First-principles data

crystal  case  functional  local moment μ(SiCl3) (within atomic spheres, t = 22.79 fs) [Bohr magnetons]  local moment μ(SiCl3) (within atomic spheres, t = 49.19 fs) [Bohr magnetons]  local moment μ(SiCl3) (within atomic spheres, t = 82.19 fs) [Bohr magnetons]  local moment μ(SiCl3) (within atomic spheres, t = 137.19 fs) [Bohr magnetons]
HCl-modified H-Si(111) (originally one H on each top Si, 3.5 HCl/nm² added)  recoil ejection of SiCl3 from the surface, 3.779 eV of recoil energy imparted along the outward normal to the entire SiCl3 moiety, attached via 1 Si–Si bond with its Si lying 1.10 Å beneath the topmost atom, 1.15 nm² simulation cell, 0 K, single run  r2SCAN molecular dynamics  0.00  0.00  0.00  0.00